First-principles data

Calculations on the band of the O-H stretch of OH bonded to two Al (the 2nd highest in wavenumber of 3 such; one mode per cell) on amorphous Al2O3 surface with 7.2 OH groups per nm² (cell area 1.1 nm²) with r2SCAN+rVV10 (remark: such values missed their lab check in r2SCAN+rVV10; one small patch, and a learned potential made the glass) yield a harmonic frequency of 3735 cm^-1, a band position with Morse anharmonic correction of 3547 cm^-1 and a ν̃_harm with H replaced by ²H of 2717 cm^-1.